First-principles data

When Fe2Cu2Sr3O5Se2 [I4/mmm, no. 139] is calculated with DFT (r2SCAN), the electron mass m* in the basal (ab) plane is 15 mₑ.
We ran r2SCAN+rVV10 on C16H17NO3S2 [P-1, no. 2] and found that its N-site Vzz is -7.46 ×10²¹ V/m², its asymmetry parameter of the electric field gradient at N is 0.02, its abs(CQ) for N is 3.69 MHz and its N NQR frequency ν_NQR (highest line) is 2.79 MHz.